Simulation summary

compound, symmetry, system, functional, result, observed
Sc3Co8Ni12P6, Fm-3m, -, r2SCAN meta-GGA, bulk modulus 207 GPa, -
Co2Te3, R-3, -, DFT (PBEsol), net magnetic moment 0.1 μB per atom, -
orthorhombic RuNi₂Na₃O₆, "Fddd, no. 70", -, r2SCAN+U, density 5.11 g/cm³; energy above competing phases 20 meV/atom, -
tetragonal Fe₄NaN₄, "I4/m, no. 87", "double counting: fixed, bands: r2scan, kelvin: 600", "r2SCAN+DMFT at 600 K with a fixed double counting, paramagnetic", paramagnet's gap by DMFT 0.0 eV; paramagnet's largest lasting local moment along one axis by DMFT 0.45 μB; largest instantaneous local moment along one axis by DMFT 1.85 μB, -
triclinic FeNi₂F₇, "P1̄, no. 2", -, r2SCAN+U, formation energy -2.4 eV per atom, -
rhombohedral Pd₁₂Co₃Ti₄Sc(101̄4), "R3m, no. 160", -, r2SCAN meta-GGA, surface energy 1.9 J/m², -
monoclinic Bi₂Li, "C2/m, no. 12", -, r2SCAN+rVV10, net magnetic moment 0.0 μB per atom, -
orthorhombic Ga₅Fe₁₂V₆Ge, "Pmmm, no. 47", -, r2SCAN meta-GGA, formation energy -0.2 eV per atom, -
tetragonal strontium bromide, "P4₂/mnm, no. 136", -, diffusion Monte Carlo on cohesion (with LDA's fixed nodes), cohesive energy by diffusion Monte Carlo 3.94 eV per atom, SrBr2 (P4/n): cohesive energy = 264.7 kcal/mol
FePdF4, C2/m, -, r2SCAN+U, density 4.53 g/cm³, -
orthorhombic FeYGeSi, "Cmcm, no. 63", -, r2SCAN meta-GGA, density 5.82 g/cm³; energy above competing phases 107 meV/atom; cohesive energy 4.86 eV/atom; states at Fermi level 0.21 per eV per atom, -
cubic RuTiSrNaO₆, "F4̄3m, no. 216", -, r2SCAN meta-GGA, volume 12 Å³ per atom, -